At the ωB97X-D3(BJ) level, the gas-phase oxidative-addition TS for RhCl₃ + Cl₂ → RhCl₅ (reaction in the triplet state) shows a breaking Cl–Cl bond length of 2.20 Å, a Mayer bond order of the breaking Cl-Cl bond of 0.76, a length of the shorter forming Rh–Cl bond of 2.29 Å, a Rh-Cl Mayer bond order of the shorter forming bond of 0.67, a r(Rh–Cl) of the longer forming bond of 2.45 Å and a Mayer bond order for the longer incipient Rh-Cl bond of 0.50.